* clean MgO(100), surface Mg atom (bonded to 5 O, and to F of the adsorbate; level with the adsorbate-free surface's top heavy atom; one of 2 alike) beside intact adsorbed CF2, coverage 0.71 per nm²: r2SCAN+rVV10 (remark: at best metastable, as a reacted form is lower) shortest Mg–O bond 2.01 Å, longest Mg–O bond 2.21 Å, length of the Mg-F bond to the adsorbed species 2.23 Å
* a-InGaZnO4 with OH coverage of 6.9 nm⁻², Mg atom (bonded to 5 O of the surface) of the adsorbed product of the step O-H* + O-Mg(C5H5)* → (O)2Mg* + CpH (earlier: MgCp2 binds at O-H and loses Cp as CpH), coverage 0.86 per nm²: r2SCAN+rVV10 (remark: one small patch, and a learned potential made the glass; the surface is metastable, as it has a lower form; the product may have lower forms) closest Mg–O contact distance to the surface 2.02 Å, Mg-O bond length to surface (max) 2.14 Å, Δz above the uppermost heavy atom of the adsorbate-free surface -1.4 Å